Relaxed structures from a DFT study of Mg on Ga's site at the P core of the 30° Shockley partial in GaP (F-43m)

They can include metastable forms and reference structures, such as a clean host or a free molecule. Learned potentials proposed many of the starting structures, and made any amorphous part.

The defect in the dipole's cell (Ga287MgP288, charge -2, net moment 1 μB), relaxed in r2SCAN:
576
Lattice="20.6184 -18.908 0.9328 19.5518 18.908 -0.8187 0 0 15.4207" pbc="T T T"
P 12.013 9.043 -0.344
Ga 27.624 9.835 -0.274
P 16.535 5.896 -0.178
Ga 25.441 6.676 -0.196
P 18.739 9.032 -0.156
P 25.413 9.03 -0.199
Ga 14.257 9.821 -0.224
P 14.283 12.189 -0.197
Ga 16.596 3.538 -0.117
Ga 23.286 3.532 -0.093
P 23.224 5.889 -0.145
Ga 18.764 6.674 -0.145
Ga 20.966 9.813 -0.149
P 20.965 12.168 -0.114
Ga 16.526 12.969 -0.124
Ga 23.187 12.954 -0.14
P 23.201 15.301 -0.069
P 16.586 15.329 -0.039
Ga 18.829 16.132 -0.011
P 12.504 -0.443 0.072
Ga 12.492 -2.808 0.25
Ga 25.824 -2.745 0.229
P 28.166 -6.666 0.388
Ga 10.323 -6.071 0.432
P 10.354 -3.767 0.422
P 30.423 -3.446 0.388
Ga 30.406 -5.833 0.48
P 8.072 -6.738 0.575
Ga 5.855 -2.807 0.665
Ga 32.692 -2.701 0.828
P 5.902 -0.484 0.813
Ga 3.789 0.387 0.928
P 39.618 -0.408 1.072
Ga 37.426 0.396 1.126
P 32.864 -0.355 1.231
P 4.085 2.751 1.18
Ga 6.371 3.528 1.294
P 6.389 5.906 1.333
Ga 33.165 3.602 1.444
P 9.274 -0.614 1.501
P 33.203 5.95 1.479
Ga 8.643 6.665 1.504
P 10.988 2.694 1.632
P 30.952 2.886 1.61
Ga 28.76 6.731 1.611
P 28.746 9.074 1.631
Ga 10.894 9.864 1.557
Ga 13.206 3.527 1.727
P 13.165 5.895 1.657
P 26.56 5.902 1.724
Ga 15.4 6.678 1.735
P 15.387 9.042 1.717
Ga 24.306 9.821 1.738
P 17.727 2.749 1.835
P 24.405 2.748 1.839
Ga 19.947 3.532 1.846
Ga 26.614 3.542 1.776
P 19.887 5.891 1.791
Ga 22.11 6.675 1.783
P 22.083 9.032 1.774
Ga 17.622 9.822 1.769
P 17.637 12.183 1.806
P 24.303 12.175 1.769
Ga 19.869 12.971 1.825
P 28.884 -0.39 1.882
Ga 11.333 0.347 1.921
Ga 24.533 0.39 1.936
P 19.916 15.331 1.906
Ga 22.148 16.135 1.89
P 15.67 -0.399 2.005
P 22.323 -0.402 1.971
Ga 17.87 0.392 1.976
P 18.008 -16.143 2.126
Ga 20.237 -15.348 2.101
P 20.233 -3.544 2.103
Ga 15.778 -2.758 2.116
Ga 22.455 -2.759 2.108
P 20.298 -12.984 2.172
Ga 15.866 -12.183 2.224
Ga 22.534 -12.202 2.188
P 15.87 -9.827 2.243
P 22.552 -9.836 2.208
Ga 18.09 -9.045 2.204
P 18.068 -6.686 2.183
P 24.777 -6.687 2.222
Ga 13.615 -5.921 2.247
Ga 20.29 -5.903 2.171
P 13.578 -3.565 2.195
P 26.971 -3.534 2.198
Ga 29.203 -2.708 2.239
Ga 30.937 0.628 2.242
Ga 24.787 -9.051 2.254
Ga 27.013 -5.896 2.29
Ga 9.204 -2.87 2.257
P 29.28 -9.858 2.391
Ga 11.425 -9.082 2.363
P 11.414 -6.741 2.38
P 31.532 -6.662 2.442
Ga 6.966 -5.926 2.518
P 6.972 -3.582 2.568
Ga 33.785 -5.909 2.653
P 33.836 -3.547 2.737
Mg 7.263 0.376 2.719
Ga 36.103 -2.777 2.831
P 2.721 -0.407 2.869
Ga 0.534 0.397 2.92
P 36.329 -0.419 3.037
Ga 34.14 0.362 3.131
P 7.54 2.801 3.232
P 34.248 2.752 3.329
Ga 32.099 6.724 3.426
Ga 9.784 3.497 3.483
Ga 29.886 3.698 3.549
P 9.8 5.881 3.459
P 29.859 6.02 3.539
P 12.025 9.065 3.512
Ga 12.026 6.689 3.56
Ga 14.264 9.839 3.633
Ga 27.635 9.844 3.576
P 14.356 2.747 3.695
P 27.727 2.759 3.697
Ga 16.585 3.531 3.742
P 16.531 5.892 3.679
P 23.23 5.893 3.709
Ga 18.761 6.674 3.711
Ga 25.448 6.687 3.657
P 18.742 9.034 3.699
P 25.419 9.042 3.655
Ga 20.97 9.821 3.706
P 14.282 12.204 3.661
P 20.979 12.179 3.74
Ga 16.525 12.976 3.736
Ga 23.206 12.973 3.713
Ga 27.8 0.376 3.825
P 21.074 2.746 3.784
Ga 23.287 3.534 3.761
P 16.577 15.336 3.827
P 23.247 15.327 3.787
Ga 18.819 16.134 3.849
P 19.001 -0.4 3.906
P 25.604 -0.403 3.902
Ga 14.494 0.391 3.897
Ga 21.205 0.388 3.889
P 21.336 -16.141 4.02
Ga 23.588 -15.357 4.039
P 16.898 -3.546 4.047
Ga 19.109 -2.758 4.02
P 12.281 -0.417 3.955
Ga 16.905 -15.35 4.07
P 16.964 -12.985 4.135
P 23.648 -12.987 4.115
Ga 19.189 -12.197 4.106
P 19.201 -9.834 4.129
Ga 21.43 -9.051 4.131
P 21.412 -6.689 4.108
Ga 16.95 -5.903 4.11
Ga 23.642 -5.907 4.134
P 23.586 -3.547 4.059
Ga 12.437 -2.771 4.106
Ga 25.815 -2.754 4.092
Ga 25.894 -12.204 4.186
P 25.917 -9.831 4.194
Ga 14.759 -9.047 4.181
P 14.737 -6.694 4.166
P 28.171 -6.664 4.243
P 30.438 -3.442 4.239
P 12.548 -9.843 4.267
Ga 28.161 -9.046 4.295
Ga 10.272 -5.904 4.289
Ga 30.412 -5.831 4.333
P 10.23 -3.536 4.271
P 8.067 -6.716 4.425
Ga 5.916 -2.756 4.57
Ga 32.729 -2.732 4.671
P 6.06 -0.42 4.746
Ga 31.005 0.625 4.723
Ga 3.892 0.388 4.798
P 39.578 -0.405 4.944
Ga 37.38 0.396 5.008
P 4.095 2.763 5.025
P 33.053 -0.412 5.077
Ga 6.366 3.561 5.103
P 6.39 5.928 5.199
Ga 33.186 3.608 5.278
P 33.211 5.954 5.332
P 30.988 2.87 5.426
Ga 8.648 6.667 5.353
Ga 10.895 9.867 5.414
P 10.958 2.705 5.482
P 13.159 5.888 5.515
Ga 28.756 6.743 5.49
P 28.743 9.084 5.494
Ga 13.191 3.515 5.591
Ga 26.606 3.547 5.612
P 19.886 5.89 5.645
P 26.557 5.908 5.579
Ga 15.395 6.674 5.592
Ga 22.109 6.673 5.636
P 15.387 9.039 5.57
P 22.081 9.03 5.629
Ga 17.623 9.82 5.624
Ga 24.303 9.816 5.594
P 24.296 12.168 5.628
P 29.061 -0.34 5.727
P 17.726 2.748 5.688
P 24.398 2.749 5.694
Ga 19.947 3.531 5.701
P 17.641 12.181 5.658
Ga 19.874 12.972 5.676
Ga 22.156 16.141 5.733
P 15.66 -0.4 5.822
P 22.3 -0.405 5.84
Ga 17.862 0.391 5.808
Ga 24.501 0.39 5.815
P 19.925 15.331 5.755
Ga 11.129 0.365 5.882
P 17.998 -16.142 5.985
Ga 20.23 -15.347 5.956
P 20.297 -12.983 6.026
Ga 22.533 -12.198 6.041
P 18.066 -6.685 6.042
Ga 20.288 -5.904 6.028
P 13.563 -3.558 6.028
P 20.229 -3.545 5.963
Ga 15.765 -2.758 5.959
Ga 22.45 -2.761 5.966
Ga 15.872 -12.179 6.077
P 15.871 -9.824 6.101
P 22.553 -9.832 6.062
Ga 18.091 -9.043 6.06
Ga 24.791 -9.046 6.11
P 24.785 -6.68 6.077
Ga 13.61 -5.913 6.092
Ga 27.024 -5.884 6.144
P 26.994 -3.517 6.05
Ga 29.232 -2.676 6.087
P 29.283 -9.856 6.249
Ga 11.419 -9.064 6.193
P 11.403 -6.72 6.185
P 31.531 -6.659 6.301
Ga 9.164 -2.839 6.295
Ga 6.961 -5.953 6.382
Ga 33.782 -5.906 6.519
P 6.964 -3.619 6.457
P 33.825 -3.542 6.616
Ga 36.088 -2.765 6.697
P 2.725 -0.398 6.695
Ga 7.085 0.374 6.706
P 9.191 -0.571 6.766
Ga 0.542 0.403 6.756
P 36.263 -0.401 6.93
P 7.46 2.724 7.047
Ga 34.055 0.42 7.05
P 34.236 2.784 7.194
Ga 9.752 3.44 7.343
P 9.767 5.839 7.317
Ga 32.092 6.727 7.275
Ga 29.893 3.594 7.382
P 29.875 5.95 7.383
Ga 12.005 6.662 7.414
P 12.014 9.046 7.367
Ga 27.626 9.84 7.435
P 14.365 2.74 7.549
P 27.709 2.774 7.541
P 16.533 5.895 7.534
Ga 25.441 6.678 7.514
P 25.414 9.032 7.511
Ga 14.258 9.823 7.487
P 14.285 12.19 7.514
Ga 27.876 0.422 7.618
P 21.069 2.743 7.641
Ga 16.586 3.535 7.596
Ga 23.285 3.532 7.617
P 23.224 5.89 7.565
Ga 18.762 6.675 7.566
P 18.742 9.035 7.555
Ga 20.97 9.821 7.561
P 20.976 12.18 7.597
Ga 16.528 12.97 7.587
Ga 23.2 12.973 7.569
P 23.231 15.33 7.644
P 25.664 -0.392 7.727
Ga 14.565 0.382 7.748
Ga 21.176 0.385 7.75
P 16.588 15.331 7.672
Ga 18.832 16.132 7.7
P 12.394 -0.419 7.786
P 18.965 -0.4 7.763
P 21.339 -16.137 7.87
Ga 16.905 -15.346 7.931
Ga 23.59 -15.348 7.881
P 16.88 -3.542 7.9
P 23.595 -3.542 7.91
Ga 19.095 -2.757 7.874
Ga 25.825 -2.746 7.939
P 16.964 -12.982 7.992
P 23.647 -12.981 7.969
Ga 19.189 -12.197 7.962
Ga 25.891 -12.195 8.045
P 19.205 -9.834 7.983
Ga 21.433 -9.05 7.986
Ga 14.749 -9.045 8.034
P 14.723 -6.689 8.019
P 21.417 -6.688 7.961
Ga 16.939 -5.901 7.965
Ga 23.647 -5.903 7.988
Ga 12.452 -2.778 7.961
P 12.53 -9.828 8.114
P 25.915 -9.826 8.055
P 28.168 -6.666 8.101
P 10.305 -3.697 8.147
P 30.424 -3.446 8.099
Ga 28.16 -9.046 8.151
Ga 10.312 -6.008 8.153
Ga 30.407 -5.833 8.192
P 8.075 -6.733 8.284
Ga 5.895 -2.764 8.41
Ga 32.692 -2.7 8.538
P 5.964 -0.4 8.617
Ga 3.801 0.402 8.656
P 39.617 -0.408 8.79
Ga 37.425 0.396 8.84
P 32.862 -0.355 8.94
P 4.064 2.765 8.884
Ga 6.339 3.527 8.961
P 6.386 5.901 9.048
Ga 33.165 3.602 9.152
P 33.203 5.95 9.184
Ga 8.641 6.655 9.211
P 10.972 2.689 9.336
P 30.952 2.887 9.319
Ga 28.761 6.73 9.319
P 28.747 9.071 9.338
Ga 10.892 9.858 9.269
Ga 13.195 3.518 9.437
P 13.158 5.887 9.367
P 26.561 5.902 9.433
Ga 15.394 6.673 9.446
P 15.384 9.038 9.427
Ga 24.302 9.815 9.448
P 17.721 2.746 9.545
P 24.405 2.748 9.548
Ga 26.614 3.541 9.486
P 19.884 5.888 9.501
Ga 22.107 6.672 9.493
P 22.08 9.029 9.485
Ga 17.62 9.82 9.48
P 17.637 12.182 9.516
P 24.296 12.167 9.48
Ga 19.87 12.972 9.534
P 9.141 -0.59 9.573
P 28.883 -0.39 9.592
Ga 24.533 0.389 9.643
Ga 19.943 3.529 9.557
P 19.92 15.332 9.617
Ga 22.153 16.134 9.599
P 15.642 -0.401 9.716
P 22.324 -0.403 9.676
Ga 11.235 0.347 9.689
Ga 17.849 0.389 9.685
P 18.008 -16.142 9.838
Ga 20.236 -15.346 9.81
P 20.232 -3.545 9.809
Ga 15.763 -2.758 9.826
Ga 22.454 -2.76 9.816
P 20.298 -12.983 9.882
Ga 15.866 -12.183 9.931
Ga 22.532 -12.2 9.898
P 15.87 -9.827 9.949
P 22.551 -9.835 9.92
Ga 18.09 -9.045 9.911
P 18.068 -6.687 9.889
P 24.776 -6.685 9.935
Ga 20.29 -5.904 9.879
P 13.56 -3.555 9.899
P 26.971 -3.534 9.909
Ga 29.203 -2.708 9.95
Ga 24.786 -9.048 9.969
Ga 13.608 -5.912 9.956
Ga 27.013 -5.896 10.002
Ga 30.936 0.629 9.952
P 29.279 -9.866 10.105
Ga 11.422 -9.072 10.069
P 11.407 -6.728 10.087
Ga 9.177 -2.851 10.053
P 31.531 -6.667 10.154
Ga 6.961 -5.957 10.227
P 6.972 -3.618 10.289
Ga 33.783 -5.912 10.363
P 33.834 -3.549 10.447
Ga 36.1 -2.778 10.54
Ga 7.235 0.371 10.5
P 2.727 -0.405 10.584
Ga 0.534 0.399 10.636
P 36.322 -0.419 10.746
Ga 34.135 0.362 10.84
P 7.484 2.718 10.897
P 34.247 2.752 11.038
Ga 32.1 6.72 11.131
Ga 9.767 3.434 11.192
P 9.772 5.833 11.173
P 29.859 6.019 11.249
P 12.013 9.042 11.223
Ga 29.886 3.697 11.258
Ga 12.007 6.658 11.27
Ga 14.254 9.825 11.343
Ga 27.637 9.828 11.285
P 14.35 2.736 11.405
P 27.726 2.758 11.407
P 16.526 5.888 11.389
P 23.23 5.89 11.418
Ga 18.758 6.671 11.422
Ga 25.447 6.682 11.366
P 18.74 9.032 11.409
P 25.418 9.036 11.364
Ga 20.969 9.819 11.416
P 14.276 12.194 11.371
Ga 16.519 12.97 11.445
Ga 23.206 12.971 11.425
Ga 27.799 0.376 11.535
P 21.074 2.744 11.492
Ga 16.58 3.526 11.453
Ga 23.287 3.532 11.47
P 20.978 12.179 11.451
P 16.572 15.331 11.535
P 23.248 15.33 11.501
P 19.006 -0.402 11.603
P 25.603 -0.403 11.611
Ga 14.485 0.38 11.626
Ga 21.208 0.387 11.592
Ga 18.813 16.13 11.557
P 21.333 -16.14 11.733
P 16.899 -3.55 11.749
Ga 19.11 -2.76 11.726
P 12.265 -0.424 11.705
Ga 23.581 -15.351 11.75
Ga 16.904 -15.349 11.781
P 16.963 -12.984 11.845
P 23.644 -12.985 11.829
Ga 19.187 -12.197 11.816
P 19.2 -9.834 11.838
Ga 21.429 -9.051 11.842
P 21.411 -6.689 11.817
Ga 16.952 -5.906 11.817
Ga 23.641 -5.905 11.845
P 23.585 -3.546 11.768
Ga 12.439 -2.777 11.827
Ga 25.814 -2.753 11.802
Ga 25.891 -12.21 11.899
P 25.916 -9.836 11.908
Ga 14.76 -9.049 11.887
P 14.739 -6.697 11.869
P 30.437 -3.444 11.949
P 12.549 -9.849 11.966
Ga 28.16 -9.05 12.007
P 28.17 -6.668 11.954
Ga 10.277 -5.928 12.017
Ga 30.411 -5.834 12.044
P 10.241 -3.565 12.021
P 8.07 -6.737 12.133
Ga 5.93 -2.793 12.258
Ga 32.727 -2.733 12.381
P 6.114 -0.428 12.409
Ga 31.003 0.625 12.433
Ga 3.901 0.387 12.504
P 39.565 -0.408 12.648
Ga 37.371 0.397 12.715
P 4.085 2.755 12.737
P 33.05 -0.413 12.787
Ga 6.353 3.52 12.823
P 6.392 5.895 12.901
Ga 33.185 3.607 12.988
P 33.21 5.953 13.041
P 30.987 2.87 13.136
Ga 8.644 6.653 13.067
Ga 10.891 9.859 13.124
P 10.943 2.665 13.209
P 13.148 5.872 13.226
Ga 28.756 6.737 13.201
P 28.744 9.076 13.206
Ga 13.186 3.497 13.3
Ga 26.605 3.545 13.322
P 26.556 5.905 13.289
Ga 15.387 6.664 13.301
Ga 22.109 6.67 13.345
P 15.38 9.031 13.28
P 22.079 9.026 13.339
Ga 17.617 9.814 13.334
Ga 24.301 9.808 13.303
P 24.291 12.158 13.339
P 29.059 -0.34 13.437
P 17.731 2.747 13.396
P 24.398 2.748 13.404
Ga 19.95 3.531 13.409
P 19.887 5.888 13.354
P 17.635 12.176 13.367
Ga 19.868 12.967 13.386
Ga 22.144 16.134 13.445
P 15.699 -0.408 13.518
P 22.301 -0.404 13.547
Ga 17.89 0.391 13.51
Ga 24.502 0.389 13.524
P 19.915 15.327 13.462
P 17.997 -16.142 13.696
Ga 20.229 -15.346 13.67
P 20.294 -12.982 13.738
Ga 20.288 -5.904 13.738
P 13.584 -3.574 13.733
P 20.23 -3.545 13.67
Ga 15.782 -2.765 13.669
Ga 22.45 -2.76 13.675
Ga 11.183 0.337 13.687
Ga 15.871 -12.18 13.786
Ga 22.53 -12.199 13.756
P 15.871 -9.825 13.809
P 22.552 -9.833 13.774
Ga 18.091 -9.044 13.77
Ga 24.789 -9.047 13.821
P 18.067 -6.686 13.75
P 24.783 -6.68 13.787
Ga 13.621 -5.929 13.801
P 26.992 -3.517 13.76
Ga 29.231 -2.677 13.797
Ga 11.427 -9.093 13.9
P 11.421 -6.756 13.891
Ga 27.022 -5.884 13.854
P 29.279 -9.867 13.959
P 31.528 -6.666 14.01
Ga 9.174 -2.917 14.042
Ga 6.96 -5.982 14.082
Ga 33.779 -5.91 14.228
P 6.96 -3.65 14.157
P 33.823 -3.546 14.325
Ga 36.085 -2.767 14.407
P 2.714 -0.405 14.387
Ga 0.533 0.402 14.45
Ga 7.072 0.36 14.43
P 36.259 -0.402 14.64
P 9.185 -0.628 14.685
Ga 34.052 0.421 14.76
P 7.464 2.707 14.77
P 34.234 2.785 14.905
P 9.766 5.835 15.031
Ga 32.094 6.72 14.988
Ga 9.759 3.438 15.068
Ga 29.892 3.592 15.094
P 29.875 5.948 15.096
Ga 12.004 6.66 15.127
Ga 27.875 0.421 15.329
P 14.376 2.743 15.258
P 27.708 2.774 15.253
P 25.662 -0.392 15.439
Ga 14.645 0.396 15.441
P 21.072 2.744 15.351
P 18.978 -0.4 15.473
Ga 21.185 0.386 15.461
P 21.341 -16.14 15.582
Ga 23.595 -15.357 15.61
Ga 16.903 -15.345 15.643
P 16.891 -3.546 15.612
P 23.594 -3.541 15.621
Ga 19.103 -2.757 15.585
P 16.963 -12.981 15.703
P 23.647 -12.988 15.679
Ga 19.188 -12.196 15.674
P 19.203 -9.833 15.695
Ga 14.752 -9.051 15.746
Ga 21.432 -9.05 15.697
P 14.73 -6.696 15.732
P 21.416 -6.687 15.672
Ga 16.945 -5.904 15.676
Ga 23.646 -5.903 15.698
Ga 25.893 -12.208 15.751
P 12.534 -9.838 15.829
P 25.915 -9.834 15.759
Ga 28.159 -9.047 15.859
